First-principles data

SevenNet-0+D3(BJ) (machine-learned potential) run on CdZnSbN₃ (#8) finished: enthalpy of formation = 0.20 eV per atom
rev-vdW-DF2 run on Bi₂PdF₁₂ (#2) (remark: doubtful: two programs disagree under rev-vdW-DF2) finished: enthalpy of formation = -1.75 eV per atom
r2SCAN+rVV10 run on Ca₃AsClBr₂ (#123) (remark: doubtful: it includes the strain energy of another functional's geometry) finished: enthalpy of formation = -2.22 eV per atom
PBEsol run on W₄HfTa (#12) finished: enthalpy of formation = -0.04 eV per atom
PBEsol run on ScLaMg₆ (#123) finished: enthalpy of formation = -0.06 eV per atom
SCAN run on WAs₂ (#140) finished: enthalpy of formation = 0.18 eV per atom
AM05 run on Hf2Si3Ge (Amm2) (remark: doubtful: it includes the strain energy of another functional's geometry) finished: enthalpy of formation = -0.64 eV per atom
PBEsol run on Ir3AgCu2Al2 (Pmmm) finished: enthalpy of formation = -0.29 eV per atom